Computed values

Al2Ga4P5As (space group No. 8), +1% equibiaxial strain in (001) by PET-MAD-S 1.6 (machine-learned potential) → energy relative to the unstrained cell 1.776 meV/atom, mean in-plane stress, positive in tension 1.403 GPa
InGa3O6 (space group R3), +1.2% uniaxial strain along [0001] by PBE → energy relative to the unstrained cell 1.098 meV/atom, uniaxial stress, positive in tension 2.713 GPa
magnesium scandium sulfide thiospinel, +3% equibiaxial strain in (001) by PET-OMat-S (machine-learned potential) → energy relative to the unstrained cell 8.279 meV/atom, mean in-plane stress, positive in tension 2.017 GPa
wurtzite GaAs (space group P63mc), +2.25% shear strain between [11-20] and [1-100] by MACE-MPA-0 (machine-learned potential) → energy relative to the unstrained cell 1.134 meV/atom, shear stress 0.682 GPa
ZnHg2Te3 (space group No. 44), +2% strain applied along the [010] axis by LDA → energy relative to the unstrained cell 1.911 meV/atom, uniaxial stress, positive in tension 0.979 GPa
KMgP (space group P4/nmm), -1.5% biaxial strain in the (110) plane by PBEsol → energy relative to the unstrained cell 2.799 meV/atom, mean in-plane stress, positive in tension -1.223 GPa
Al2PSb (space group No. 160), -2% equibiaxial strain in (0001) by r2SCAN+rVV10 → energy relative to the unstrained cell 9.776 meV/atom, mean in-plane stress, positive in tension -3.250 GPa
AlIn5N6 (space group No. 115), +1.5% equibiaxial strain in (001) by r²SCAN → energy relative to the unstrained cell 2.939 meV/atom, mean in-plane stress, positive in tension 2.210 GPa
CuAlTe2 (space group P3m1), -2% biaxial strain in the (0001) plane by PET-OMAD-S (machine-learned potential) → energy relative to the unstrained cell 8.016 meV/atom, mean in-plane stress, positive in tension -2.362 GPa
Si2GeSn (space group No. 115), -1.5% equibiaxial strain in (001) by PBE → energy relative to the unstrained cell 4.350 meV/atom, mean in-plane stress, positive in tension -1.839 GPa
PtSnHfSe6 (space group No. 156), +2% strain applied along the [1-100] axis by LDA → energy relative to the unstrained cell 2.952 meV/atom, uniaxial stress, positive in tension 2.115 GPa
BaSrTi2O6 (space group Fm-3m), +1.6% uniaxial strain along [001] by PET-OMat-S (machine-learned potential) → energy relative to the unstrained cell 2.279 meV/atom, uniaxial stress, positive in tension 3.537 GPa
SnGeSi2O8 (space group No. 1), +0.5% equibiaxial strain in (001) by rigid-ion Morse (force field) → energy relative to the unstrained cell 0.021 meV/atom, mean in-plane stress, positive in tension 0.064 GPa
Al6GaP7 (space group No. 160), +3% strain applied along the [1-100] axis by revPBE → energy relative to the unstrained cell 7.411 meV/atom, uniaxial stress, positive in tension 3.712 GPa
TiBi2MgO6 (space group No. 146), -0.8% equibiaxial strain in (0001) by PET-OMat-S (machine-learned potential) → energy relative to the unstrained cell 1.516 meV/atom, mean in-plane stress, positive in tension -2.340 GPa
wurtzite zinc selenide, +1.5% equibiaxial strain in (0001) by PET-MAD-S 1.6 (machine-learned potential) → energy relative to the unstrained cell 3.848 meV/atom, mean in-plane stress, positive in tension 1.776 GPa